Computed values

| Crystal | Case | Method | Remark | Result |
|---|---|---|---|---|
| bare Cu(111) | reaction [C3H2N2]H* + HfCl4 → [C3H2N2]HfCl3* + HCl at a full inhibitor layer of imidazole (bound by imidazole → C3H3N2* + ½ H2; 6.1 per nm²), less one molecule per cell,, 1.48 nm² cell | r²SCAN+rVV10 | - | partial charge of the reacting N atom at the transition state from Bader analysis -1.33 e; partial charge of the reacting H atom at the transition state from Bader analysis 0.41 e; partial charge of the reacting Hf atom at the transition state from Bader analysis 2.45 e; partial charge of the reacting Cl atom at the transition state from Bader analysis -0.46 e |
| TiN(111) capped by 1 ML O in the next-layer N positions, with one in three O bearing H | reaction O-H* + Ru(C6H6)(chd) → O-Ru(C6H6)(chd·H)* (Ru(C6H6)(chd) = (benzene)(1,3-cyclohexadiene)ruthenium), 0.93 nm² supercell | r²SCAN+rVV10 | this method missed its lab check on barriers; a lower path may exist; the saddle may be that of another motion | reaction barrier from the adsorbed state 1.60 eV; saddle-point energy relative to the isolated reactants 0.64 eV |